Calculated properties

According to SCAN, CuCo<sub>2</sub>S<sub>4</sub> (copper cobalt sulfide) in Fd-3m (at p = 1.5 GPa) has a DOS near E<sub>F</sub> (about ±0.4 eV) of 0.404 states/eV per atom. According to SCAN, HfZrAs<sub>2</sub>P<sub>2</sub> in Pm (+2.4% uniaxial deformation along [100]) has a DOS near E<sub>F</sub> (about ±0.4 eV) of 0.142 states/eV per atom. According to GGA-PBEsol, Zr<sub>2</sub>Mo<sub>5</sub>CrN<sub>8</sub> (zirconium molybdenum chromium nitride) in P2/m (+3.6% (001) biaxial strain, out-of-plane dimension fixed) has a DOS near E<sub>F</sub> (about ±0.4 eV) of 0.486 states/eV per atom, a spin polarization P close to the Fermi level of 1.13 % and an average in-plane normal stress (+ tensile, − compressive) of 20.43 GPa. According to r2SCAN+D3(BJ)-ATM, W3ReS8 in Pmm2 (+2.4% uniaxial strain along [001], other dimensions held) has a DOS near E<sub>F</sub> (about ±0.4 eV) of 0.207 states/eV per atom, a strain energy of 6.606 meV/atom and a uniaxial tensile stress (negative in compression) of 4.742 GPa. According to r2SCAN+rVV10, Bi2PCl in P3m1 has a DOS near E<sub>F</sub> (about ±0.4 eV) of 0.365 states/eV per atom. According to GGA-PBEsol, Zr3Si3P8 in P-6 has a DOS near E<sub>F</sub> (about ±0.4 eV) of 0.363 states/eV per atom. According to r²SCAN, Re<sub>3</sub>MoO<sub>12</sub> (rhenium molybdenum oxide) in P4/mmm has a DOS near E<sub>F</sub> (about ±0.4 eV) of 0.191 states/eV per atom. At the SCAN level, HfZr2NbO8 in Pmm2 (+3% uniaxial strain along [100]) (remark: doubtful) shows a DOS near E<sub>F</sub> (about ±0.4 eV) of 0.255 states/eV per atom. At the GGA-PBE level, Ta<sub>3</sub>NbS<sub>10</sub> (tantalum niobium sulfide) in P4mm (at p = 4 GPa) shows a DOS near E<sub>F</sub> (about ±0.4 eV) of 0.401 states/eV per atom. According to PBE+D3(BJ), Zr<sub>2</sub>TiSnTe<sub>8</sub> (zirconium titanium tin telluride) in P2/m has a DOS near E<sub>F</sub> (about ±0.4 eV) of 0.432 states/eV per atom. At the r²SCAN level, V<sub>2</sub>TaTiC<sub>4</sub> (vanadium tantalum titanium carbide) in P2/c ((100) plane strained biaxially by +1.5%) shows a DOS near E<sub>F</sub> (about ±0.4 eV) of 0.427 states/eV per atom, a strain energy of 8.627 meV/atom and an average in-plane normal stress (+ tensile, − compressive) of 9.242 GPa. According to PBE+D3(BJ), W<sub>3</sub>VS<sub>8</sub> (tungsten vanadium sulfide) in Pmm2 (-1.6% uniaxial deformation along [100]) has a DOS near E<sub>F</sub> (about ±0.4 eV) of 0.237 states/eV per atom, a strain energy of 3.308 meV/atom and a uniaxial tensile stress (negative in compression) of -3.853 GPa.